crystal	symmetry	case	theory	remark	result
gaseous WOBr⁺	-	triplet, cation of: bromooxotungsten	PBE0-D3(BJ)//ωB97X-D3(BJ)	the singlet is spin-contaminated, so the true gap is probably about twice this	triplet-to-singlet electronic energy change 0.34 eV
the reaction BCl3* → BCl2* + Cl* on Rh(211)	-	-	harmonic transition-state theory on optB88-vdW//rev-vdW-DF2	the same calculation in rev-vdW-DF2 missed its lab check on barriers	200 °C forward rate constant, log10(k/s⁻¹) 12.1; 300 °C forward rate constant, log10(k/s⁻¹) 12.2; 400 °C forward rate constant, log10(k/s⁻¹) 12.3; common logarithm of the rate constant of the back reaction in s⁻¹ per site, at 300 °C and unit coverages 3.9; log10 of the reactive sticking coefficient at 300 °C 0.0
CF2 adsorbed on Si(100)-(2×1), with one H on each dimer atom	-	coverage 0.85 per nm², intact	RPA+rSE@PBEsol//r2SCAN+rVV10	not checked against measurements; at best metastable, as a reacted form is lower in r2SCAN+rVV10	electronic adsorption energy ΔE_ads, exothermic negative -0.18 eV
titanium monosulfide	P-6m2, hexagonal	r2SCAN structure	HSE06 + Boltzmann transport with a constant relaxation time	the same calculation in r2SCAN missed its lab check on Hall coefficients for a constant mean free path; a component's sign depends on the scattering that is assumed	295 K ordinary Hall coeff. (low field, B along a, − for electrons, + for holes) 135 ×10⁻¹⁰ m³/C; low-field ordinary R_H (295 K, H ∥ c) 89.2 ×10⁻¹⁰ m³/C; orientation-averaged normal Hall coefficient at 295 K (low field, negative for n-type conduction) 120 ×10⁻¹⁰ m³/C
[CoF6]³⁻ dissolved in water	-	octahedral, singlet	B3LYP-D4/C-PCM with no outer waters	a species may have a lower form	Co–F bond length 1.886 Å
antipolar orthorhombic (Pbca) Hf0.5Zr0.5O2 with Ge on 6.25% of the cation sites and uncompensated vacancies on 1.56% of the O sites	-	stress-free, one quasi-random Hf15Zr15Ge2O63 cell	HSE06 on r2SCAN+rVV10 geometries	not checked against measurements	total energy relative to the ferroelectric orthorhombic phase (Pca21) -0.7 meV per formula unit
V_OH defect (one H inside an O vacancy) in a-In-Ga-Zn-O with In:Ga:Zn = 3:1:2	-	charge 0, with H bonded to In at 1.89 Å, In at 1.91 Å, and 2.33 Å from the nearest O	DFT (r2SCAN)	a learned potential made the glass	Bader net charge on hydrogen -0.41 e
Si–H bond cleavage in Si(OH)3-H by F⁻ in aqueous solution	-	3 further explicit waters, etchant at 1 mol/L, associative path	ωB97M-V/SMD//B3LYP-D4	this method missed its lab check; in ωB97M-V/SMD it lies below a neighboring minimum, so is no barrier from that side	Gibbs free energy of TS3 (H transfer) relative to the separated reactants at 25 °C 48.5 kJ/mol
molecular H2 at an interstitial site in a-In-Zn-O (In:Zn atomic ratio 1:1)	-	mean over sites beside voids	r2SCAN + transition-state theory	a learned potential made the glass; not checked against measurements	log10 of the lowest-barrier hop's rate per second, charge 0, H2 moving to another site, at 100 °C -3.3; log10 of the lowest-barrier hop's rate per second, charge 0, H2 moving to another site, at 250 °C 1.1; log10 of the lowest-barrier hop's rate per second, charge 0, H2 moving to another site, at 400 °C 3.6
amorphous In-Ga-Zn oxide (In:Ga:Zn = 1:2:1)	-	O atom (neighbours Ga at 1.89 Å (which has 4 O), Zn at 1.99 Å (4 O), Ga at 1.99 Å (4 O), In at 2.29 Å (5 O); 2.43 Å from the defect) at interstitial H (charge -1; as H on metal; nearest metals Ga at 1.7 Å, In at 2.1 Å, In at 2.4 Å, Zn at 2.8 Å and In at 3.0 Å)	LAK on r2SCAN geometries	such values missed their lab check; a learned potential made the glass; usually not the lowest form at this charge; includes a lasting rearrangement of the glass	oxygen-17 quadrupolar coupling C_Q -2.81 MHz; quadrupole asymmetry parameter η 0.49
amorphous HfO2 with 6.7 OH per 100 Å² of surface	-	reaction Ru(dmbd)(CO)3 → Ru(dmbd)(CO)2* + CO (Ru(dmbd)(CO)3 = tricarbonyl(2,3-dimethylbutadiene)ruthenium), 1.19 nm² cell, gas at 10 Pa	transition-state theory on ωB97M-V//r2SCAN+rVV10	r2SCAN+rVV10 missed its lab check on sticking probabilities; one patch of a glass that a learned potential made; other bonds change too; the saddle may be that of another motion	log10 of the net rate per site in s⁻¹ at 150 °C, ignoring competing reactions -12.6; log10 of the net rate per site in s⁻¹ at 250 °C, ignoring competing reactions -10.4; log10 of the net rate per site in s⁻¹ at 350 °C, ignoring competing reactions -8.9; log10 of the net rate per site in s⁻¹ at 450 °C, ignoring competing reactions -7.8
the reaction Ti(NH3)F2* → Ti(NH2)(HF)F* on N/Ti-terminated TiN(100)	-	-	optB88-vdW//rev-vdW-DF2	this method puts whole depositions too far uphill	energy change of the surface reaction, each species adsorbed on its own 1.41 eV
LiCa2Ge3 (lithium calcium germanide)	Pnnm, orthorhombic	r2SCAN structure, axes c < a < b	r2SCAN + Boltzmann transport with a constant mean free path	this method missed its lab check; so anisotropic that a polycrystal's value can lie far from the mean; numerically unsure, as it hardly conducts in one direction	effective carrier density derived from the magnitude of the averaged Hall coefficient at 295 K 0.663 ×10²² cm⁻³
a-InGaZnO4 cooled at a rate of 270 × 10¹² K/s	-	O atom (bonded to 2 In and 1 Ga; to 2 In, 1 Ga and 1 Zn without the defect; 3.28 Å from the defect) at interstitial H (charge -1; as a hydroxyl; nearest metals Zn at 2.6 Å, Zn at 2.7 Å, Zn at 2.8 Å, In at 2.9 Å and In at 3.3 Å)	LAK on r2SCAN geometries	such values missed their lab check; a learned potential made the glass; metals trap two of the electrons, and in HSE06 such forms are almost never as stable as charge +1; includes a lasting rearrangement of the glass	oxygen-17 quadrupolar coupling C_Q 2.92 MHz
surface reaction N(CH3)3(ads) + O(ads) → CH3N(CH2)CH3(ads) + OH(ads) on W(110)	-	-	harmonic transition-state theory on rev-vdW-DF2	this method missed its lab check on barriers	log10 k_fwd (s⁻¹ per site, unit coverages) at 200 °C -1.2; log10 k_fwd (s⁻¹ per site, unit coverages) at 300 °C 1.2; log10 k_fwd (s⁻¹ per site, unit coverages) at 400 °C 2.8; common logarithm of the rate constant of the back reaction in s⁻¹ per site, at 300 °C and unit coverages 4.8
SiH2F_ads → SiHF_ads + H_ads on silicon-terminated TiSi2(111) with the C54 structure	-	-	RPBE//rev-vdW-DF2	not checked against measurements	energy change of the surface reaction, each species adsorbed on its own -0.32 eV